bare (110) face of tungsten, reaction HfCp(NMe2)3 → C11H22HfN3* + H* (by C-H scission; HfCp(NMe2)3 = (cyclopentadienyl)tris(dimethylamido)hafnium) at a full inhibitor layer of HCOOH (bound by HCOOH → CHO2* + ½ H2; 7.4 per nm²), less one molecule per cell,, lateral cell area: 1.48 nm²
functional: r2SCAN+rVV10
reacting C-H distance at the transition state: 1.97 Å
reacting H-W distance at the transition state: 1.82 Å
reacting C-W distance at the transition state: 3.40 Å

bare (0001) face of ruthenium, reaction Hf(NMe2)4 → C8H23HfN4* + H* (by C-H scission; Hf(NMe2)4 = tetrakis(dimethylamido)hafnium) at a full inhibitor layer of hexamethyldisilazane (bound by SiMe3(NHSiMe3) → Si2C6H18N* + ½ H2; 1.9 per nm²), lateral cell area: 1.57 nm²
functional: r2SCAN+rVV10
remark: other bonds change too
reacting C-H distance at the transition state: 1.62 Å
reacting H-Ru distance at the transition state: 1.63 Å
reacting C-Ru distance at the transition state: 2.41 Å